PBEsol+DMFT run on Co5Ge3 (Cmmm, no. 65) finished: largest lasting moment of a d shell in the paramagnet = 0.385 μB, largest instantaneous moment of a d shell = 1.431 μB, mass enhancement of the quasiparticles = 1.602
PBEsol+DMFT run on Fe3Pt (P2/m, no. 10) finished: largest lasting moment of a d shell in the paramagnet = 2.293 μB, largest instantaneous moment of a d shell = 2.629 μB
PBEsol+DMFT run on iron metagermanate (Cmcm, no. 63) finished: largest lasting moment of a d shell in the paramagnet = 3.874 μB, largest instantaneous moment of a d shell = 3.891 μB
PBEsol+DMFT run on MgLa2MoO6 (R-3) finished: largest lasting moment of a d shell in the paramagnet = 1.722 μB, largest instantaneous moment of a d shell = 2.101 μB
PBEsol+DMFT run on Co2NiCu4 (P1, no. 1) finished: largest lasting moment of a d shell in the paramagnet = 1.138 μB, largest instantaneous moment of a d shell = 1.672 μB, mass enhancement of the quasiparticles = 2.958
PBEsol+DMFT run on LiMgPdSn-type CrFeCoGe, -1.6% (001) biaxial strain finished: largest lasting moment of a d shell in the paramagnet = 2.152 μB, largest instantaneous moment of a d shell = 2.753 μB
PBEsol+DMFT run on Li2MnCl4 (I-42m, no. 121), +0.8% (001) biaxial strain finished: largest lasting moment of a d shell in the paramagnet = 4.840 μB, largest instantaneous moment of a d shell = 4.856 μB
PBEsol+DMFT run on LiNbPt2 (P4/mmm, no. 123) finished: largest lasting moment of a d shell in the paramagnet = 0.110 μB, largest instantaneous moment of a d shell = 1.724 μB, mass enhancement of the quasiparticles = 1.072
PBEsol+DMFT run on copper(II) hexafluorozirconate (P2/c, no. 13) finished: largest lasting moment of a d shell in the paramagnet = 0.970 μB, largest instantaneous moment of a d shell = 0.987 μB
PBEsol+DMFT run on HfCr4Zn3 (P4/mmm, no. 123), lattice parameters set to HfCr4Al3 values finished: largest lasting moment of a d shell in the paramagnet = 3.711 μB, largest instantaneous moment of a d shell = 3.895 μB
PBEsol+DMFT run on gadolinium cuprate (I4/mmm, no. 139), 8 GPa finished: largest lasting moment of a d shell in the paramagnet = 0.197 μB, largest instantaneous moment of a d shell = 0.785 μB, mass enhancement of the quasiparticles = 1.862
PBEsol+DMFT run on RuCo3Rh (R3m, no. 160) finished: largest lasting moment of a d shell in the paramagnet = 0.838 μB, largest instantaneous moment of a d shell = 1.649 μB, mass enhancement of the quasiparticles = 2.025
PBEsol+DMFT run on Co4In3Sn2Sb (P3m1, no. 156) finished: largest lasting moment of a d shell in the paramagnet = 0.338 μB, largest instantaneous moment of a d shell = 1.418 μB, mass enhancement of the quasiparticles = 1.534
PBEsol+DMFT run on HfNbCrN3 (C2, no. 5) finished: largest lasting moment of a d shell in the paramagnet = 2.436 μB, largest instantaneous moment of a d shell = 2.823 μB
PBEsol+DMFT run on Cr2VNb2N5 (P1, no. 1) finished: largest lasting moment of a d shell in the paramagnet = 2.237 μB, largest instantaneous moment of a d shell = 2.656 μB
PBEsol+DMFT run on CuGeF4 (C2/c, no. 15) finished: largest lasting moment of a d shell in the paramagnet = 0.973 μB, largest instantaneous moment of a d shell = 0.991 μB
PBEsol+DMFT run on CaMoO3 (I4/mcm, no. 140) finished: largest lasting moment of a d shell in the paramagnet = 0.620 μB, largest instantaneous moment of a d shell = 1.794 μB, mass enhancement of the quasiparticles = 1.630
PBEsol+DMFT run on Sc5Co4Pb (P4/mmm) finished: largest lasting moment of a d shell in the paramagnet = 0.230 μB, largest instantaneous moment of a d shell = 1.419 μB, mass enhancement of the quasiparticles = 1.328
PBEsol+DMFT run on dicalcium manganate (I4/mmm, no. 139), lattice parameters set to Ca2TaO4 values finished: largest lasting moment of a d shell in the paramagnet = 3.005 μB, largest instantaneous moment of a d shell = 3.207 μB
PBEsol+DMFT run on Zr5CrN6 (C2/m, no. 12), lattice parameters set to Ti5CrN6 values finished: largest lasting moment of a d shell in the paramagnet = 1.197 μB, largest instantaneous moment of a d shell = 2.075 μB, mass enhancement of the quasiparticles = 1.775
PBEsol+DMFT run on YCo (Cmcm, no. 63), lattice parameters set to YAl values finished: largest lasting moment of a d shell in the paramagnet = 0.437 μB, largest instantaneous moment of a d shell = 1.490 μB, mass enhancement of the quasiparticles = 1.714
PBEsol+DMFT run on Hf4Fe4Ir2Rh2AlIn3 (Fmm2, no. 42) finished: largest lasting moment of a d shell in the paramagnet = 0.315 μB, largest instantaneous moment of a d shell = 1.734 μB, mass enhancement of the quasiparticles = 1.574
PBEsol+DMFT run on ZrV2N (Cmmm) finished: largest lasting moment of a d shell in the paramagnet = 0.305 μB, largest instantaneous moment of a d shell = 1.854 μB, mass enhancement of the quasiparticles = 1.292
PBEsol+DMFT run on K2NiF4-type Sr2VO4, biaxially strained by +1.5% in the (001) plane, cell otherwise fixed finished: largest lasting moment of a d shell in the paramagnet = 0.721 μB, largest instantaneous moment of a d shell = 1.578 μB, mass enhancement of the quasiparticles = 2.193